Calculated properties

1. MgTlBiCl6 in #149, (11-20)-plane biaxial strain: +2.4%, cell clamped out of plane: r²SCAN+rVV10+SOC strain energy 4.565 meV/atom, direction-averaged in-plane stress σip (positive for tension) 0.964 GPa
2. RbLiZnS2 in #119: SCAN0 calculated Eg 4.7 eV